crystal & space group & functional & conduction-band effective mass [m₀] \\
\hline
BaLiSb & P-6m2 & rev-vdW-DF2 & 0.13 \\
PbB2HfS6 & R-3 & r²SCAN & 0.44 \\